DFT results

r²SCAN gives the 193Ir Mössbauer spectrum of Ra2YIrO6 (space group Fm-3m) an isomer shift against Ir metal (Ir) of -0.18 mm/s and a quadrupole splitting (Ir) of 0.00 mm/s.
r²SCAN gives 193Ir Mössbauer spectroscopy of IrRu3Hf4 (space group I4/mmm) an isomer shift against Ir metal (Ir) of 1.33 mm/s.
r²SCAN gives 193Ir Mössbauer spectroscopy of Ga5PtIrLa (space group Imm2) an isomer shift against Ir metal (Ir) of 0.43 mm/s.
r²SCAN gives the 193Ir Mössbauer spectrum of ScRuIrSi2 (space group I-4m2) an isomer shift against Ir metal (Ir) of 0.23 mm/s.